Relaxed structures from a DFT study of interstitial O near the interface of amorphous HfO2 on amorphous InGaZnO4

They can include metastable forms and reference structures, such as a clean host or a free molecule. Learned potentials proposed many of the starting structures, and made any amorphous part.

A periodic cell (Ga40Hf80In40O321Zn40, charge -2), relaxed in HSE06:
521
Lattice="11 11 0 -11 11 0 0 0 26.3517" pbc="T T T"
O -3.109 12.045 0.026
O 7.898 12.063 0.044
O -4.941 8.41 0.075
O 6.069 8.413 0.083
In -9.291 9.332 0.231
In 1.72 9.335 0.23
O 4.353 5.742 0.438
O 4.35 16.744 0.428
O -5.833 11.095 0.466
O 5.192 11.096 0.48
Ga 0.854 4.345 0.716
O -7.578 8.292 0.661
O 3.432 8.298 0.67
Ga 0.866 15.348 0.72
In -1.464 2.144 0.914
O -0.625 5.616 0.87
In -1.466 13.151 0.882
O -0.611 16.621 0.884
Zn -5.784 13.032 1.003
Zn 5.232 13.035 1.024
O 0.187 7.989 1.109
O 0.191 18.989 1.111
O -3.344 9.78 1.491
O 7.648 9.795 1.51
Zn -4.023 7.504 1.579
Zn 6.982 7.486 1.566
O -3.821 5.422 1.688
O -3.813 16.417 1.692
In -6.18 9.574 1.801
In 4.848 9.579 1.819
O -10.27 10.306 1.838
O 0.744 10.308 1.83
In -1.3 9.57 1.854
In -9.13 12.044 1.925
In 1.881 12.048 1.934
In -1.308 20.562 1.863
O 0.768 2.857 1.995
O 1.835 5.389 1.957
Zn -3.732 11.596 2.024
O 0.789 13.866 1.995
O 1.846 16.388 1.966
Zn 7.263 11.592 2.087
Ga -2.007 5.518 2.219
In 3.627 6.625 2.21
O 3.655 13.142 2.221
O -7.362 13.15 2.199
Ga -2.001 16.518 2.233
In 3.635 17.61 2.215
O -2.218 7.457 2.293
O -4.37 13.425 2.33
O -2.215 18.463 2.298
Ga 0.636 6.779 2.445
O 6.643 13.423 2.354
Ga 0.641 17.772 2.442
O -1.767 3.668 2.635
O -1.733 11.866 2.617
O -1.754 14.668 2.627
O 5.369 7.759 2.749
O 9.255 11.865 2.663
O -5.646 7.766 2.759
O -7.815 10.442 2.818
O 3.205 10.442 2.801
Zn 2.931 3.786 2.873
Zn 2.941 14.778 2.883
Zn -4.802 15.207 2.936
Zn 6.21 15.21 2.944
O 1.969 7.834 3.099
O 1.966 18.836 3.1
O -5.154 10.854 3.348
O 4.487 4.898 3.432
O 5.846 10.851 3.419
O 4.499 15.884 3.437
O -0.545 5.933 3.613
Ga -9.403 9.618 3.561
Ga 1.626 9.627 3.558
O -0.536 16.935 3.622
Zn -6.774 11.92 3.701
Zn 4.205 11.911 3.746
In 0.094 3.861 3.795
Zn -2.845 13.444 3.819
In 0.11 14.858 3.794
O -0.696 9.305 3.895
Zn 8.148 13.457 3.866
O -0.686 20.303 3.917
O -9.802 11.613 4.084
O 1.236 11.617 4.081
O -3.342 6.008 4.521
In -1.877 7.612 4.507
O -3.306 17.007 4.512
In -1.871 18.615 4.515
O 1.986 4.052 4.558
In -0.788 11.382 4.582
In 10.174 11.377 4.613
O 1.998 15.041 4.569
In -5.2 7.219 4.734
In 5.822 7.219 4.714
Ga -4.153 10.404 4.795
O 3.716 6.898 4.903
O -3.706 8.678 4.936
Ga 6.809 10.402 4.897
O 3.684 17.844 4.886
O 7.304 8.677 4.969
O -4.242 14.315 4.965
O 6.74 14.307 5.002
O -0.801 2.65 5.194
O -2.831 11.711 5.166
O 8.157 11.699 5.249
O -0.774 13.636 5.181
O -8.954 9.427 5.408
O 2.104 9.468 5.383
O -7.276 12.694 5.376
O 3.728 12.673 5.437
In 3.638 4.898 5.492
In 3.654 15.848 5.516
Ga -3.754 4.832 5.883
Ga -3.723 15.824 5.866
Zn -5.591 13.19 6.04
Ga -8.005 8.011 6.079
Ga 3.038 8.079 6.106
In 2.024 11.546 6.136
In -8.995 11.616 6.067
Zn 5.42 13.148 6.107
O -5.048 11.12 6.244
O -5.337 16.645 6.245
O -5.366 5.656 6.277
O -1.088 7.499 6.436
O 5.949 11.1 6.372
O -0.048 10.753 6.46
O -1.073 18.492 6.457
O -0.026 21.747 6.489
O -6.253 8.489 6.65
O 4.792 8.512 6.702
Zn 0.352 8.802 6.84
Zn 0.393 19.787 6.762
Ga -0.366 3.066 6.946
Ga -0.32 14.018 6.932
Ga -3.268 12.002 7.027
Ga 7.735 11.99 7.126
O 1.823 7.425 7.283
O 1.836 18.388 7.337
O 0.069 4.78 7.406
O -2.67 4.898 7.364
Ga -6.139 10.171 7.386
O 0.09 15.745 7.375
O -2.665 15.883 7.374
O 3.315 4.469 7.475
O 3.331 15.468 7.52
O 1.003 1.921 7.573
Ga -1.255 6.109 7.591
Zn 5.644 7.012 7.648
Ga 4.85 10.139 7.586
O 1.023 12.894 7.608
O -4.511 13.279 7.636
Ga -1.224 17.063 7.562
Zn -5.474 6.993 7.715
O -7.883 10.703 7.669
O -1.793 13.172 7.736
O 6.521 13.312 7.695
O -1.778 2.183 7.801
O 3.066 10.555 7.768
Zn 1.767 5.617 8.006
O -2.584 10.603 7.969
O 8.529 10.583 8.007
Zn 1.77 16.559 8.044
In -0.666 11.383 8.445
In 10.424 11.392 8.445
O -3.854 7.32 8.675
O 7.243 7.302 8.657
O 0.402 9.597 8.808
O 0.609 20.489 8.797
O -5.285 10.432 8.945
In -3.188 14.422 8.913
In -3.131 3.541 8.957
O 5.931 10.53 8.99
Zn 2.082 2.201 9.104
O 4.584 6.383 9.105
Ga 4.245 4.493 9.157
In 7.63 9.211 9.224
In -3.532 9.25 9.221
Ga -8.615 9.969 9.229
Zn 2.103 13.072 9.164
Ga 4.212 15.513 9.225
O 4.468 17.424 9.207
O -0.892 6.714 9.298
O -0.735 17.597 9.312
Ga 2.337 9.738 9.419
Zn -5.501 12.343 9.464
Zn 5.558 12.43 9.461
O -7.039 13.651 9.496
O 3.973 13.656 9.552
O 2.464 5.36 9.949
O 4.014 8.945 9.89
O -7.393 8.884 10.03
O -4.867 15.46 9.952
O 6.099 15.501 9.974
Ga -0.075 19.258 10.016
Ga -0.191 8.342 10.069
O 2.393 16.326 10.051
O -8.901 11.43 10.244
Ga 3.318 7.17 10.307
O 1.72 8.109 10.286
O 2.264 11.359 10.285
O -3.815 12.893 10.254
O 7.223 13.047 10.288
O 10.056 11.887 10.414
O -0.867 12.033 10.419
In -4.7 6.61 10.539
In 6.367 6.591 10.488
Ga 3.137 18.086 10.509
O -1.937 4.104 10.642
O -1.941 9.441 10.601
O -2.006 14.918 10.613
O -1.665 19.979 10.55
Ga -1.357 16.624 10.78
O 1.391 2.71 10.884
Ga -1.268 5.88 10.971
O -4.611 8.736 11.047
O 1.431 13.644 10.954
O 6.637 8.785 11.071
O 1.384 18.838 11.055
Ga -6.15 9.77 11.203
Ga 5.051 9.819 11.171
O -6.055 11.6 11.275
In -2.648 11.569 11.335
O 5.153 11.664 11.342
Ga 1.777 4.395 11.403
In 8.26 11.686 11.371
Zn 0.689 11.582 11.495
Zn -10.38 11.543 11.557
In -7.653 12.832 11.561
In 3.45 12.804 11.595
Ga 1.72 15.331 11.571
O -2.816 17.387 11.578
O -2.916 6.421 11.675
O 4.556 6.692 11.713
O -0.506 7.54 11.707
Zn -4.127 14.341 11.661
Zn 6.777 14.414 11.697
O -6.512 6.683 11.807
O 0.035 16.13 11.87
O 0.14 5.032 11.995
O 3.489 3.935 12.067
O 3.47 14.901 12.169
In -1.136 3.208 12.405
In -2.441 19.41 12.45
In -2.561 8.553 12.516
In -1.096 14.138 12.481
O 1.11 9.971 12.562
O 0.289 20.919 12.61
Ga 4.513 5.232 12.785
O 4.388 9.405 12.848
O -6.794 9.333 12.88
O -2.998 13.168 12.852
O 7.903 13.168 12.909
Ga 4.426 16.238 12.888
Ga 1.027 19.274 12.947
O 8.12 10.489 12.995
O -3.363 10.576 12.984
Ga 0.607 8.293 13.052
O -4.812 15.493 13.112
O -0.224 1.548 13.182
O -0.192 12.407 13.202
O 6.143 15.522 13.155
O -8.361 11.953 13.296
O -0.623 18.412 13.297
O 2.805 12.121 13.436
O 2.013 17.682 13.458
O 1.682 6.827 13.556
Zn 2.822 10.173 13.636
O 1.106 14.826 13.597
O 1.39 3.717 13.74
Zn -3.246 5.807 13.663
Zn -5.449 8.366 13.737
Zn -3.241 16.769 13.678
O 7.279 7.619 13.82
Zn 5.63 8.433 13.825
O -3.798 7.63 13.869
O -0.962 8.745 13.925
Zn 10.126 10.712 13.889
O -1.512 4.592 13.967
Zn -0.619 10.599 14.032
O -1.603 15.581 13.951
Hf 0.242 16.679 14.104
Hf 0.49 5.354 14.239
Zn -7.765 10.277 14.188
Hf 1.438 1.915 14.548
Hf 1.419 13.068 14.503
O 4.248 5.596 14.595
Hf -3.676 11.953 14.555
Hf 7.327 12.008 14.637
O 4.275 16.554 14.721
O 1.816 19.818 14.771
O 1.948 8.889 14.929
O -5.436 13.281 15.089
O 5.61 13.28 15.083
O -2.173 10.948 15.347
Hf 3.001 18.158 15.293
Hf 3.02 7.225 15.354
O 8.842 10.901 15.387
Hf -5.402 15.263 15.375
Hf 5.676 15.251 15.391
O -6.297 8.259 15.517
O -10.482 11.237 15.534
O -3.607 5.14 15.584
O 4.769 8.208 15.556
O 0.582 11.302 15.558
O -3.69 16.153 15.617
O -5.032 10.835 15.731
O 5.995 10.834 15.743
O -2.628 13.4 15.685
O 8.368 13.372 15.736
O 1.652 16.668 15.818
O 0.041 2.762 15.936
O 1.805 5.571 15.918
O -0.66 5.941 15.883
O -8.153 13.559 15.907
O 2.822 13.643 15.9
O -0.794 16.977 15.884
O 0.048 13.774 15.95
O -7.846 10.808 16.057
Hf -1.809 4.274 16.164
Hf -1.864 15.262 16.152
O 3.153 10.828 16.314
Hf -6.503 12.212 16.543
Hf -1.129 12.164 16.532
Hf 4.44 12.238 16.532
Hf -1.106 1.149 16.564
Hf 1.345 9.762 16.735
Hf 1.266 20.698 16.71
O -3.462 7.801 16.939
O 7.52 7.839 16.936
Hf -5.01 9.093 16.97
Hf 5.974 9.126 17.02
O -0.231 19.227 17.129
O 2.433 7.786 17.236
O -0.178 8.209 17.192
O 2.382 18.834 17.173
O -5.646 15.366 17.328
O 5.44 15.364 17.349
Hf 0.57 17.376 17.415
Hf 1.755 3.32 17.511
Hf 0.631 6.382 17.468
Hf 1.7 14.296 17.519
O -0.109 4.306 17.689
O -0.155 15.318 17.68
O -0.759 10.574 17.777
O 10.283 10.568 17.807
O -2.671 4.633 17.946
O -5.14 12.535 18.032
O 5.812 12.509 18.042
O -2.719 15.611 17.952
O -5.833 7.519 18.071
O 5.167 7.512 18.097
Hf -1.98 8.687 18.113
Hf -2.01 19.684 18.133
Hf -4.226 6.117 18.179
Hf -4.255 17.111 18.155
O -1.724 1.929 18.331
O -3.506 10.062 18.286
O 7.521 10.091 18.312
O -1.737 12.934 18.314
O -7.546 13.28 18.308
O 3.428 13.303 18.316
O -8.897 10.234 18.399
O -6.132 10.079 18.472
O 2.035 10.145 18.545
O 2.071 16.121 18.549
O 2.113 5.092 18.617
O 4.897 10.035 18.586
O 0.99 1.929 18.678
O 0.967 12.88 18.677
Hf -7.49 8.523 19.022
Hf 3.521 8.498 19.079
Hf -5.791 14.247 19.154
Hf 5.203 14.246 19.151
Hf -1.192 3.717 19.298
O -0.398 6.136 19.343
O -2.843 7.168 19.27
Hf -1.238 14.719 19.286
O -0.425 17.175 19.324
O -2.879 18.163 19.262
Hf -1.156 11.391 19.648
O -5.177 5.307 19.737
Hf -4.721 11.26 19.667
Hf 6.258 11.266 19.705
Hf 9.811 11.382 19.67
Hf -8.432 11.822 19.692
Hf 2.566 11.806 19.708
O -5.172 16.282 19.727
O 1.667 18.763 19.725
O 1.687 7.717 19.768
O -0.992 9.101 19.914
O -1.021 20.077 19.932
O -4.177 13.521 20.186
O 6.812 13.523 20.188
Hf 1.372 5.733 20.399
O -6.439 12.273 20.382
O 4.55 12.276 20.402
Hf 1.352 16.759 20.353
O -2.369 4.727 20.537
O -2.374 15.742 20.549
O -8.01 9.924 20.628
O 0.375 4.022 20.75
O -6.757 7.622 20.692
O 4.26 7.604 20.738
O 3.007 9.919 20.685
O -2.865 11.053 20.674
O 8.118 11.06 20.711
O -10.422 11.177 20.673
O 0.583 11.196 20.704
O 0.38 15.033 20.702
O -1.268 2.142 20.776
O -1.276 13.154 20.767
O -6.832 14.831 20.811
O 4.164 14.838 20.8
Hf -1.738 6.614 20.945
Hf -1.755 17.634 20.939
Hf 0.825 9.114 21.032
Hf 0.806 20.108 21.044
O -5.003 9.944 21.428
O -8.722 13.013 21.375
O 2.279 13.024 21.372
O 5.992 9.954 21.475
Hf 4.657 5.72 21.608
Hf 4.653 16.734 21.586
Hf -3.52 3.577 21.759
O 0.143 7.037 21.77
Hf -3.523 14.576 21.755
O 0.14 18.043 21.751
Hf 0.395 2.24 21.892
O -3.052 7.822 21.865
Hf 0.394 13.257 21.876
O -3.072 18.829 21.872
O 2.53 5.91 22.013
O 2.518 16.918 21.971
O -4.509 5.243 22.296
Hf -6.805 9.225 22.254
Hf 4.194 9.232 22.295
Hf -3.084 9.782 22.312
Hf 7.904 9.783 22.34
Hf -6.881 13.327 22.322
Hf 4.116 13.34 22.323
O -4.504 16.244 22.306
O -0.918 9.581 22.54
O -0.92 20.582 22.548
O 2.079 8.681 22.626
O 2.084 19.678 22.607
O -6.969 11.227 22.843
O -2.076 5.616 22.864
O 4.027 11.241 22.867
O -4.853 13.428 22.893
O 6.146 13.436 22.9
O -2.067 16.638 22.871
O -5.907 7.405 23.105
O 5.101 7.407 23.143
O -2.306 2.908 23.24
O 4.147 4.284 23.225
O -2.311 13.92 23.239
O 4.14 15.296 23.212
Hf 1.524 17.954 23.436
O 0.613 0.82 23.469
O 0.388 3.393 23.546
Hf 1.522 6.964 23.456
O 0.611 11.837 23.461
O 0.386 14.408 23.533
Hf -3.769 6.753 23.57
Hf -3.766 17.755 23.585
O -2.497 11.15 23.934
O 8.506 11.147 23.958
O -3.738 8.804 24.06
O 7.279 8.8 24.087
Hf -1.322 4.417 24.349
Hf -0.618 10.435 24.345
O -7.757 13.111 24.298
O 3.25 13.135 24.305
Hf -1.321 15.422 24.346
Hf 10.381 10.429 24.361
O -7.046 9.273 24.507
O 3.958 9.286 24.53
O 0.075 6.028 24.592
O -4.892 11.322 24.578
O 6.115 11.327 24.587
Hf -3.684 12.986 24.562
Hf 7.318 12.995 24.572
O 0.08 17.032 24.589
O 2.945 6.345 24.704
O 2.944 17.342 24.684
O -5.12 5.853 24.894
O 0.606 8.646 24.887
Hf -6.888 11.243 24.87
Hf 4.118 11.261 24.885
O -5.111 16.848 24.91
O 0.602 19.644 24.883
Hf 1.191 2.06 25.02
Hf 1.192 13.069 25.013
Hf 3.983 4.368 25.183
O -2.524 6.39 25.248
Hf 3.984 15.361 25.172
Hf -6.441 7.424 25.324
Hf 4.567 7.426 25.336
O -2.515 17.37 25.263
O -2.79 3.626 25.581
O -2.773 14.6 25.596
Hf -3.732 10.02 25.756
Hf 7.269 10.036 25.776
O -5.459 14.091 25.751
O 5.539 14.089 25.759
O -0.22 0.803 25.918
O -0.286 3.332 25.947
Hf -0.855 7.294 25.852
O -1.708 9.267 25.851
O -0.226 11.813 25.903
O -0.274 14.345 25.941
Hf -0.85 18.29 25.855
O -1.706 20.265 25.878
O 2.236 3.698 26.002
O 2.24 14.707 25.998
O -8.633 11.387 26.12
O 2.368 11.403 26.119
Zn -4.187 4.812 26.252
Zn -4.173 15.793 26.255
